{"compound": "bare C54-TiSi2(001)", "system": "intact adsorbed Zr(NMe2)4, coverage 0.64 per nm²", "method": "r2SCAN on r2SCAN+rVV10 geometries", "remark": "the thin slab distorts; the surface is metastable, as it has a lower form; a bond of the surface opens", "work function with the adsorbate [eV]": 3.11}
{"compound": "interstitial Sn atom in Si-rich hydrogenated amorphous silicon nitride (a-SiN:H) containing 13 at.% H", "system": "in the +1 charge state, mean over the most stable site of each cell", "method": "r2SCAN", "remark": "the glass is a bond-switching model", "net spin moment [μB]": 1}
{"compound": "amorphous multicomponent oxide with In, Ga and Zn cations in a mole ratio of 1:1:4", "system": "O atom (bonded to 2 In and 2 Zn; 2.91 Å from the defect) at an O vacancy holding two H (charge +2; as one H on metal and a hydroxyl; the missing O was bonded to 2 In and 2 Zn; nearest metals In at 1.9 Å, Zn at 2.1 Å, Zn at 2.2 Å, Ga at 3.1 Å and In at 3.2 Å)", "method": "HSE06 on r2SCAN geometries", "remark": "such values missed their lab check; a learned potential made the glass", "quadrupole coupling C_Q of ¹⁷O [MHz]": 3.49}
{"compound": "Al(CH3)2Cl + PH3 → Al(CH3)(PH2)Cl + CH4 (gas-phase protonolysis)", "method": "transition-state theory with Eckart tunneling on ωB97M-V//ωB97X-D3(BJ)", "remark": "this method missed its lab check on rates", "log10 of the reaction probability per collision (100 °C, high-pressure limit)": -19.0, "log10 of the reaction probability per collision (200 °C, high-pressure limit)": -16.0, "log10 of the reaction probability per collision (300 °C, high-pressure limit)": -13.9, "log10 of the reaction probability per collision (400 °C, high-pressure limit)": -12.4}
{"compound": "amorphous InGaZnO4 generated with a cooling rate of 3 K/ps", "system": "O atom (bonded to 3 In; 2.22 Å from the defect) at interstitial H (charge -1; as a hydroxyl; nearest metals Zn at 2.5 Å, In at 2.6 Å, In at 2.7 Å, In at 2.7 Å and In at 2.7 Å)", "method": "r2SCAN", "remark": "such values missed their lab check; a learned potential made the glass; metals trap two of the electrons, and in HSE06 such forms are almost never as stable as charge +1; includes a lasting rearrangement of the glass", "quadrupole coupling C_Q of ¹⁷O [MHz]": 5.04, "field-gradient asymmetry η": 0.54}
{"compound": "amorphous indium gallium oxide with an atomic In:Ga ratio of 3:1", "system": "O atom (bonded to 2 In and 1 Ga; 3.66 Å from the defect) at interstitial H (charge -1; as a hydroxyl; nearest metals Ga at 2.3 Å, In at 2.7 Å, In at 2.8 Å, In at 2.9 Å and In at 3.1 Å)", "method": "HSE06 on r2SCAN geometries", "remark": "such values missed their lab check; a learned potential made the glass; metals trap two of the electrons, and in HSE06 such forms are almost never as stable as charge +1; includes a lasting rearrangement of the glass", "quadrupole coupling C_Q of ¹⁷O [MHz]": 5.67}
{"compound": "W at the coherent Ir(111)/Ru(0001) interface", "system": "0.77 nm² of interface per solute atom, supercell with 1:1 surface cells, rotation angle 0°, in-plane strains in Ru of 0.5% and 0.5%", "method": "r2SCAN", "remark": "not checked against measurements; an idealized interface, with no sites tried inside the Ru; the conductor would break within itself first", "free-surface segregation energy from a substitutional site in bulk Ir (negative if bound) (solute on the Ir fracture surface) [eV]": -0.35}
{"compound": "F-43m phase of GaSb with Cd-for-Ga substitution at 6.25% of the Ga positions (doping level 1.1×10²¹ cm⁻³)", "system": "ordered doping with neutral centers, lattice parameters constrained to undoped r2SCAN+rVV10 values, excluding spin-orbit coupling", "method": "HSE06 on r2SCAN geometries", "remark": "not checked against measurements", "number of free holes per dopant": 1, "calculated band gap of the undoped host [eV]": 0.838}
{"compound": "rock-salt magnesium oxide", "system": "Al–vacancy complex (Al_Mg–V_Mg), most favourable atomic arrangement for each defect charge", "method": "HSE06", "remark": "the supercell may bias an open shell's anisotropy; not checked against measurements", "change in formation energy at a hydrostatic volume change of -1.5% (charge 0) [meV]": -45, "change in formation energy at a hydrostatic volume change of +1.5% (charge 0) [meV]": 38, "change in formation energy at -2% biaxial strain in the (001) plane in the most favourable orientation (charge 0) [meV]": -128, "change in formation energy at +2% biaxial strain in the (001) plane in the most favourable orientation (charge 0) [meV]": 26, "change in formation energy at -1% strain under uniaxial stress along [110] in the most favourable orientation (charge 0) [meV]": -32, "change in formation energy at +1% strain under uniaxial stress along [110] in the most favourable orientation (charge 0) [meV]": -3}
{"compound": "amorphous indium zinc oxide with an atomic In:Zn ratio of 1:1", "system": "O atom (bonded to 4 In; 3.95 Å from the defect) at an O vacancy (charge +2; the missing O was bonded to 2 In and 2 Zn; nearest metals Zn at 2.1 Å, Zn at 2.2 Å, In at 2.3 Å, In at 2.8 Å and In at 3.3 Å)", "method": "r2SCAN", "remark": "such values missed their lab check; a learned potential made the glass", "quadrupole coupling C_Q of ¹⁷O [MHz]": 2.45, "field-gradient asymmetry η": 0.70}
{"compound": "the second transition state in the aqueous cleavage of the Si-H bond of Si(SiH3)2(OH)-H (a cluster model of silicon) by water (helped by H3PO4)", "system": "3 further explicit waters, etchant at 1 mol/L, associative path; at this point: H transfer", "method": "B3LYP-D4/C-PCM", "Si-H distance (bond to the leaving group) [Å]": 1.566, "magnitude of the imaginary frequency [cm-1]": 532}
{"compound": "Si2Cl6* → 2 SiCl3* at the Ni/Si-terminated NiSi(111) surface covered beforehand by 6.9 CO per square nanometre", "system": "in-plane cell area 1.16 nm²", "method": "r2SCAN+rVV10//rev-vdW-DF2", "remark": "the same calculation in rev-vdW-DF2 missed its lab check on clean surfaces' barriers; the surface itself rearranges; only an estimate, as no saddle converged; the clean surface's value is doubtful; it binds differently on the clean surface", "energy of the transition state less that on the clean surface, both relative to the gas [eV]": 1.74}
{"compound": "pristine (110) surface of rutile TiO2", "system": "ordered monolayer of the alcohol C12H26O (R-OH → RO* + H*, R = dodecyl, H* on a surface anion), 5.23 molecules/nm², 2 per cell", "method": "rev-vdW-DF2", "remark": "not checked against measurements; sensitive to the slab's thickness; not every molecule is bonded to the surface; protons moved, so the layer isn't quite the equation's product", "reaction energy per molecule (from the uncoated surface and the gas, negative if favourable) [eV]": -1.84, "reaction energy per area (from the uncoated surface and the gas, negative if favourable) [eV/nm²]": -9.6}
{"compound": "rutile tin dioxide", "space_group": "P4_2/mnm, #136", "system": "In–In complex (In_Sn–In_Sn), charge 0, spin 1, about Cs symmetry, nucleus: In with 6 O at 2.07 to 2.30 Å, part of the defect, 2.25 Å from the atom with the most spin", "method": "PBEsol on HSE06 geometries", "remark": "not a gapped ground state in this method; the isotropic part lacks core polarization", "isotropic ¹¹⁵In hyperfine coupling a [MHz]": -55.1, "axial ¹¹⁵In hyperfine coupling b (A∥ = a + 2b) [MHz]": -0.76}
{"compound": "monoclinic HfO2", "space_group": "P21/c", "system": "N on O's site next to Sc on Hf's site, charge -1, spin 1/2, on the O site with 4 Hf at a mean 2.20 Å, about C1 symmetry, nucleus: O with 3 Hf at 2.04 to 2.16 Å, 2.78 Å from the atom with the most spin", "method": "HSE06", "remark": "this charge is never the stable one", "isotropic ¹⁷O hyperfine coupling a [MHz]": -8.90, "axial ¹⁷O hyperfine coupling b (A∥ = a + 2b) [MHz]": -5.58, "quadrupole coupling eQVzz/h of ¹⁷O [MHz]": -0.68, "field-gradient asymmetry η": 0.67, "net spin on the atom (in its Voronoi cell) [electrons]": 0.033, "net s spin on the atom (in its PAW sphere) [electrons]": 0.001}
{"compound": "amorphous In-Ga-Zn oxide (In:Ga:Zn = 2:3:1)", "system": "O atom (bonded to 1 In, 2 Ga and 1 Zn; to 2 In and 2 Zn without the defect; 2.87 Å from the defect) at interstitial H (charge -1; as H on metal; nearest metals Zn at 1.7 Å, Zn at 2.0 Å, In at 2.4 Å, In at 2.8 Å and Ga at 3.6 Å)", "method": "HSE06 on r2SCAN geometries", "remark": "such values missed their lab check; a learned potential made the glass; usually not the lowest form at this charge; includes a lasting rearrangement of the glass", "quadrupole coupling C_Q of ¹⁷O [MHz]": 3.96}
{"compound": "the reaction H2* + I* → HI* + H* on Si-terminated ZrSi2(021) (axes c < a < b)", "method": "r2SCAN+rVV10//rev-vdW-DF2", "remark": "the same calculation in rev-vdW-DF2 missed its lab check", "activation barrier from the separately adsorbed reactants [eV]": 1.47}
{"compound": "alpha-quartz SiO2", "space_group": "P3221", "system": "Al on Si's site next to Ga on Si's site, charge -1, spin 1/2, about C1 symmetry, nucleus: Al with 4 O at 1.70 to 1.82 Å, part of the defect, 1.82 Å from the atom with the most spin", "method": "HSE06", "quadrupole coupling eQVzz/h of ²⁷Al [MHz]": 11.9, "field-gradient asymmetry η": 0.29, "net spin on the atom (in its Voronoi cell) [electrons]": -0.006, "net s spin on the atom (in its PAW sphere) [electrons]": -0.003, "net p spin on the atom (in its PAW sphere) [electrons]": -0.006, "net d spin on the atom (in its PAW sphere) [electrons]": -0.001}
{"compound": "NiAl (nickel monoaluminide)", "space_group": "Pm-3m, #221", "system": "stretched along [210], otherwise unconstrained", "method": "r2SCAN", "remark": "past the first instability in r2SCAN", "distance between the Ni-Ni neighbours that the load stretches most (at 45% tensile strain) [Å]": 4.111}
{"compound": "amorphous indium zinc oxide with an atomic In:Zn ratio of 1:2", "system": "O atom (neighbours Zn at 2.00 Å (which has 4 O), In at 2.09 Å (5 O), In at 2.21 Å (6 O), Zn at 2.33 Å (5 O)), quenched structure 1, no defects, broadening of 1 eV, energy axis shifted so the ZnO peak matches experiment", "method": "r2SCAN with a full core hole", "remark": "not checked against measurements; a learned potential made the glass", "peak cross-section of the O K-edge absorption (1st of 4 peaks) [Mb]": 0.99, "peak cross-section of the O K-edge absorption (2nd of 4 peaks) [Mb]": 0.72, "peak cross-section of the O K-edge absorption (3rd of 4 peaks) [Mb]": 0.70, "peak cross-section of the O K-edge absorption (4th of 4 peaks) [Mb]": 0.40}
{"compound": "cubic zinc telluride", "system": "Te monovacancy (V_Te), net spin moment: 1 μB for charge +1, 0 μB for charge 0", "method": "HISS", "remark": "one charge is never the lowest (negative U)", "mass-weighted displacement ΔQ between the charge states (+1/0) [amu^½ Å]": 13.57, "largest displacement of an atom between the charge states (+1/0) [Å]": 1.32}
{"compound": "atomistic model 2 of the all-amorphous SiO2-on-InGaZnO4 stack", "system": "O atom (bonded to 1 H at 0.96 Å, 1 Ga at 2.05 Å and 1 In at 2.07 Å; bonded to the added H; 0.9 Å into the amorphous InGaZnO4 from the interface) at interstitial H (charge +1; 0.6 Å into the amorphous InGaZnO4 from the interface) in a stack", "method": "HSE06 ΔSCF", "remark": "atoms' shifts narrowly missed their lab check; one small model of the interface; atoms move off their sites", "core-level O 1s binding-energy shift (relative to the same atom without the defect) [eV]": 1.73}
{"compound": "the gas-phase ligand exchange HfI4 + Zn(C2H5)2 → Hf(C2H5)I3 + Zn(C2H5)I", "method": "ωB97X-D3(BJ)", "Hf-I distance (reacting bond in the first reactant) [Å]": 2.64, "Hf-I Mayer bond order (reacting bond in the first reactant)": 1.26, "Hirshfeld charge on the Hf in the first reactant [e]": 0.39, "Zn-C distance (reacting bond in the second reactant) [Å]": 1.96, "Zn-C Mayer bond order (reacting bond in the second reactant)": 0.97, "Hirshfeld charge on the Zn in the second reactant [e]": 0.48}
{"compound": "C_3≡C• dangling bond near the interface of SiO2 on diamond(111)", "system": "0.9 Å into the diamond from interface 1", "method": "TASK", "remark": "one site in one model; the same calculation in HSE06 failed its lab check on Si and SiC", "transition level above valence band of diamond (0/-1) [eV]": 2.39}
{"compound": "bare Al(111)", "system": "ordered monolayer of the carboxylic acid C7H6O2 (R-COOH → RCOO* + ½ H2, R = phenyl)", "method": "r2SCAN+rVV10 on rev-vdW-DF2 geometries", "remark": "not checked against measurements; a thicker slab binds a little more weakly; a small difference, which magnifies errors", "reaction energy per added molecule (on going from 3.63 to 4.15 per nm², negative if favourable) [eV]": -2.5, "reaction energy per added molecule (on going from 4.15 to 4.84 per nm², negative if favourable) [eV]": -2.4}
{"compound": "antipolar Pbca phase of Hf0.75Zr0.25O2 with 6.25% Ti substitution on the cation sublattice", "system": "zero pressure, one Hf23Zr7Ti2O64 SQS", "method": "r2SCAN+rVV10", "remark": "not checked against measurements", "shortest edge of the pseudocubic cell [Å]": 4.982, "middle edge of the pseudocubic cell [Å]": 5.042, "longest edge of the pseudocubic cell [Å]": 5.212}
{"compound": "W(CO)6 on C-type (bixbyite) In2O3(111) after fluorination to 3.4 bridging F per square nanometre", "system": "not dissociated, surface concentration 0.56E14 cm-2", "method": "HSE06-D3//r2SCAN+rVV10", "remark": "not checked against measurements", "adsorption energy (negative if bound) [eV]": -0.81}
{"compound": "clean InAs(111)B-(2×2) surface", "system": "reaction PH2C(CH3)3(g) → PHC(CH3)3* + H* (dissociative adsorption) at two atoms of one trimer (bare As and bare As), A = 1.92 nm² per surface cell", "method": "r2SCAN+rVV10", "remark": "this method missed its lab check on barriers; a lower path may exist", "activation barrier (from the adsorbed state) [eV]": 1.39, "transition-state energy (relative to the separated reactants) [eV]": 0.96, "reverse barrier [eV]": 1.26, "overall barrier (largest rise from any state to a later one) [eV]": 1.39}
{"compound": "reaction Si3H8* → SiH3SiHSiH3* + H* on Si-terminated IrSi(011) (axes b < a < c) precovered with 2.5 CH2CHCH2 per nm²", "system": "in-plane cell area 1.57 nm²", "method": "harmonic transition-state theory on RPBE//rev-vdW-DF2", "remark": "the layer rearranges into a higher form than its reference, and a lower one may exist; an adsorbate has partly split", "log10 of the backward rate constant in s⁻¹ (300 °C, per site at unit coverages)": -6.8}
{"compound": "HfO2:(Al,W) in the polar Pca2₁ phase, on 6.25% and 3.12% of cation sites respectively", "system": "zero pressure, one Hf29Al2WO64 SQS", "method": "PBEsol", "remark": "not checked against measurements", "lattice constant a [Å]": 5.233, "lattice constant b [Å]": 4.985, "lattice constant c [Å]": 5.023}
{"compound": "Cu in place of Ni at the NiAl(110)/AlN(000-1) (wurtzite, N-terminated) coincidence interface", "system": "one solute atom per 0.93 nm², with AlN strained 3.7% and -2.7% to fit a 8:11 surface-cell match at 12.4° rotation", "method": "PBEsol", "remark": "not checked against measurements; an idealized interface, with no sites tried inside the AlN", "segregation energy from a substitutional site in bulk NiAl (negative if bound) (most stable site) [eV]": -0.51}
{"compound": "MoF5* → MoF4* + F* over Si-terminated Mo3Si(110) in the presence of 5.9 CH3 per nm²", "system": "in-plane cell area 1.35 nm²", "method": "r2SCAN+rVV10//rev-vdW-DF2", "remark": "the same calculation in rev-vdW-DF2 missed its lab check on clean surfaces' barriers; the layer rearranges into a higher form than its reference, and a lower one may exist; the surface itself rearranges; further bonds break past the saddle", "activation barrier from the adsorbed reactant [eV]": 0.55}